Computed values

With DFT-r2SCAN, we obtain for the recoil ejection of SO2 from the surface of O-modified monolayer MoS2 (5.7 O/nm²) (kick away from the surface along its normal, on SO2 as a whole, 2 S-O and 1 S-Mo anchoring bonds, S 1.18 Å below the topmost atom, 1.40 nm² cell, 0 K) a mean sulfur-oxygen bond length to the surface before the kick of 1.56 Å, a sulfur–molybdenum bond length to the surface before the kick of 2.77 Å, a mean sulfur-oxygen bond length within the group before the kick of 1.42 Å, a Σq_Bader of the group before the kick of 1.21 e, a QTAIM charge of the kicked S atom prior to the kick of 3.91 e and an average Bader charge on the bonded Mo neighbours prior to recoil of 2.32 e.